According to r2SCAN, Ba4TiSn3S12 (space group I4mm) has a formation energy of -1.37 eV/atom.
At the PBEsol level, the (11-20) VWAl surface (space group P3m1) (10.8 Å thick film) shows a work function Φ of 4.65 eV.
At the PET-OMAD-S (machine-learned potential) level, a neutral vanadium antisite on the W site in ZrV4W (space group F-43m) (vs. pure elements, 24 atoms/cell) shows an E_f of 0.64 eV.
According to HISS, an ultrathin sheet of CaSb2O4 (space group C2/m) (N = 2 layers) has a calculated min. direct gap of 4.523 eV and a harmonic average of the effective mass of holes over crystal directions of 1.050 mₑ.
At the WC level, the (110) Sr4AuGa surface (space group P4/mmm) (10.9 Å thick film) shows a work function Φ of 1.66 eV.
At the PBEsol+DMFT level, the (110) HfZr3VN5 surface (space group I4mm) (4.5 Å thick film) (remark: not the ground state) shows a max. long-lived d moment (PM state) of 1.843 μ_B and a largest instantaneous d-shell moment m_inst of 2.403 μ_B.
According to PET-OMat-S+D3(BJ) (machine-learned potential), the Al_Ga defect (next to 1 As and 3 Sb) in InGa3As3Sb (space group P3m1) (1/12 substitution) has a ΔE_sub of 0.01 eV.
According to r2SCAN, the V_Te^0 defect (site 2 of 4) in Cd4ZnSTe4 (space group Cm) (vs. pure elements, 30 atoms/cell) has an E_f of 2.56 eV.
According to PBEsol, a (100) surface slab of TiGeO4 (thickness: approx. 9 Å, indexing: ordered cell) has an a of 3.700 angstrom, a b-axis lattice constant of 9.673 angstrom, a mean NN distance of 1.851 angstrom and a thickness t measured between outermost atomic centres of 7.916 angstrom.
According to rVV10, Hf2ZrSn2Se10 (space group P-1) has a mean density of states in a window of roughly ±0.4 eV centred on E_F of 0.310 states/eV per atom.
At the PBEsol level, the (100) U2Co2Sn surface (space group P4/mbm) (10.8 Å thick film) shows a work function Φ of 3.30 eV.
At the AM05 level, the (110) surface of NiAu4Zn3 (space group P4/mmm) (6.6 Å film) (remark: doubtful) shows a mean density of states in a window of roughly ±0.2 eV centred on E_F of 0.502 states/eV per atom.
According to PBEsol, CoIrGe2 (space group P21) has a volume of 13.4 A^3/atom.
At the optB88-vdW level, the Fe_Li defect (3-fold site) in Li2O (space group Pnma) (1/16 substitution) shows a total magnetic moment per cell of 3 μ_B and a maximum atom-resolved spin moment of 2.758 μ_B.
At the PBEsol level, the V_Pt^0 defect in Mg4IrPtSi2 (space group P-6m2) (vs. pure elements, 32 atoms/cell) (remark: doubtful) shows an E_f of 4.19 eV.
At the HISS+SOC level, the (010) Cs2BaCd2Se4 surface (space group C2/m) (6.7 Å thick film) (remark: doubtful: it includes the strain energy of another functional's geometry) shows a surface energy per unit area of 0.48 J m-2.
According to r²SCAN+rVV10, a neutral Ga vacancy (site 6 of 6) in Ga6Al2N5P3 (space group Pm) (32-atom cell, from the pure elements) (remark: doubtful) has an E_f of 3.27 eV.
According to HSE06+D3(BJ), the Pd_Ta defect (site 1 of 2) in 6R-TaS2 (1/8 substitution) has a ΔE_sub of 3.43 eV.
According to HISS, the (010) surface of FrPbSb (space group C2/m) (9.2 Å film) has a calculated band gap of 0.17 eV.
At the LDA level, an ultrathin sheet of Sc2S2BrI (space group Pmm2) (N = 2 layers) (remark: doubtful) shows a conduction-band effective mass of 0.85 mₑ.
At the TM level, a neutral Pt vacancy in Pt2Pd4B (space group Fddd) (28-atom cell) shows a mean density of states in a window of roughly ±0.4 eV centred on E_F of 0.941 states/eV per atom.
According to r²SCAN+SOC, PtCuGa4 (space group P4/mmm) (remark: doubtful: it includes the strain energy of another functional's geometry) has a formation energy of -0.36 eV/atom.
At the r2SCAN level, Sn substituting for Ga in Zr5Co2Ga (space group I4/mcm) (1 in 4) shows a mean density of states in a window of roughly ±0.4 eV centred on E_F of 1.023 states/eV per atom.
According to PBEsol, Sr2IrN2 (space group I4/mmm) has a K_0 of 78 GPa.